Simulation summary

Ag2CdTl (space group Pmm2, #25), uniaxial strain ∥ [100]: -3%
functional: GGA-PBE
remark: doubtful
average Fermi velocity: 9.390 10⁵ m/s
energy difference ΔE with respect to the unstrained lattice: 3.681 meV per atom

CdMn2O4 (space group Fddd)
functional: GGA-PBE
largest on-site spin moment: 3.549 μ_B

Ti3SiO8 (space group P2/m, #10)
functional: GGA-PBE
conduction-band effective mass: 0.98 mₑ

rock-salt HgTe (space group Fm-3m)
functional: GGA-PBEsol
bulk modulus: 60 GPa
experiment: HgTe (zincblende, F-43m): bulk modulus 44 GPa

Mg4ZrGeO8 (space group C2/m, #12)
functional: SevenNet-l3i5 (machine-learned potential)
Hill shear modulus: 64.08 GPa
VRH Young's modulus: 165.7 GPa
Poisson's ratio (Hill): 0.293
longitudinal wave velocity of the polycrystalline aggregate: 7.385 km s⁻¹
transverse elastic wave velocity in the polycrystal: 3.999 km s⁻¹
ΘD (elastic): 588.3 K

CoAg (space group Pmm2), on the lattice of CoCu
functional: GGA-PBEsol
net magnetization: 0.70 μB/atom

Mg5Zn3O8 (space group R3m, #160), biaxially strained by +0.5% in the (0001) plane
functional: AM05
calculated lowest direct band-gap energy E_dir: 1.853 eV

Sb4S3Se3, 2D slab
functional: GGA-PBE
remark: doubtful
electron affinity: 4.55 eV

SiSn (space group P3m1), -1% biaxial strain in the (11-20) plane
functional: GGA-PBEsol
average DOS within approximately ±0.2 eV of the Fermi level: 0.179 states/eV per atom
energy difference ΔE with respect to the unstrained lattice: 1.718 meV per atom
half-trace of the in-plane stress tensor (compression negative): -1.036 GPa

Ni4Si3Ge (space group Pm), -1.2% biaxial strain in the (010) plane
functional: MACE-MPA-0 (machine-learned potential)
mean atomic volume: 12.4 Å^3/atom

Re2TeMoO12 (space group P4mm)
functional: GGA-PBEsol
mean atomic volume: 14.6 Å^3/atom

3R beta-In2Se3
functional: r²SCAN
calculated E_gap: 0.29 eV
experiment: band gap 1.31 eV (β)

Ni7AuIn4 (space group P2/m, #10), strained +4.5% in shear between [100] and [010]
functional: r²SCAN+rVV10
average DOS within approximately ±0.4 eV of the Fermi level: 0.665 states/eV per atom

NaLiAs2Se4 (space group Cm, #8), uniaxial strain ∥ [010]: -1%
functional: PET-OMAD-S (machine-learned potential)
energy difference ΔE with respect to the unstrained lattice: 0.625 meV per atom
longitudinal stress in uniaxial tension (+) or compression (−): -0.897 GPa

Sc3InN4 (space group P2_1/m, #11), uniaxial strain ∥ [100]: -0.75%
functional: SevenNet-l3i5+D3(BJ) (machine-learned potential)
mean atomic volume: 11.6 Å^3/atom

Cs2Zn3N2Se (space group P6/mmm, #191)
functional: GGA-PBE
conduction-band effective mass: 0.23 mₑ

Mg2ZnO3 (space group P-3m1, #164), biaxially strained by +2.4% in the (0001) plane
functional: r²SCAN
calculated lowest direct band-gap energy E_dir: 3.780 eV

CrMnO4 (space group Cmmm)
functional: SevenNet-0 (machine-learned potential)
bulk modulus: 168 GPa

Hf2WVO8 (space group Cmmm, #65), +2% biaxial strain in (100), no Poisson relaxation
functional: CHGNet 0.3.0 (machine-learned potential)
energy difference ΔE with respect to the unstrained lattice: 13.45 meV per atom
half-trace of the in-plane stress tensor (compression negative): 8.599 GPa

MgZn3S3Se (space group R3m)
functional: GGA-PBEsol
mh* (harmonic average over directions): 0.375 mₑ

LiH (space group Fm-3m, #225), biaxially strained by -2% in the (111) plane
functional: GGA-PBEsol
energy difference ΔE with respect to the unstrained lattice: 2.759 meV per atom
half-trace of the in-plane stress tensor (compression negative): -2.327 GPa

RuBC (space group P6_3mc, #186)
functional: PET-OMat-S (machine-learned potential)
Hill shear modulus: 78.30 GPa
VRH Young's modulus: 216.4 GPa
c11: 623.2 GPa
c12: 174.3 GPa
c13: 149.5 GPa
c33: 555.1 GPa

Mg5HgSe2Te4 (space group P3m1)
functional: GGA-PBE
calculated E_gap: 0.65 eV

NbH5 (space group I4/m, #87)
functional: HSE
calculated E_gap: 0.00 eV

HfTiGe2Si2 (space group F222, #22), biaxially strained by +2.4% in the (001) plane
functional: GGA-PBEsol
mean atomic volume: 16.2 Å^3/atom

HfZrO4 (space group Pc, #7), 4 GPa
functional: PET-OMAD-S (machine-learned potential)
mean atomic volume: 11.1 Å^3/atom

Cs2InGaSe4 (space group I-42m, #121)
functional: mBJ
mh* (harmonic average over directions): 0.790 mₑ

FeCo2 (space group I4/mmm, #139)
functional: CHGNet 0.3.0 (machine-learned potential)
remark: doubtful: it relaxed to a cell whose proportions differ from the given one's by over 8%
wavenumber of the lowest-lying optical phonon at the Brillouin zone centre (negative if imaginary): 126.9 1/cm

Hf2SnGeO8 (space group P2/m, #10)
functional: HSE
calculated E_gap: 3.71 eV

Li2BaV2O7 (space group Cmcm, #63)
functional: PBE+U
a: 17.64 Å
b: 5.466 Å
cell length c: 5.468 Å

anatase TiO2 (space group I41/amd), +2% biaxial strain in the (001) plane, other dimensions held
functional: GFN1-xTB (tight binding)
energy difference ΔE with respect to the unstrained lattice: 8.600 meV per atom
half-trace of the in-plane stress tensor (compression negative): 6.357 GPa

Hf3TiC4 (space group Pmmm, #47), +2% biaxial strain in (001), no Poisson relaxation
functional: GGA-PBE
average DOS within approximately ±0.2 eV of the Fermi level: 0.140 states/eV per atom